DFT results

[BLYP] TiNiGeSi (Pmn21): density of states within about 0.2 eV of the Fermi energy = 0.335 states/eV per atom
[DFT-PBEsol] tetragonal tin monophosphide, (110) slab, slab thickness = 10.8 Å (remark: doubtful): density of states within about 0.2 eV of the Fermi energy = 0.495 states/eV per atom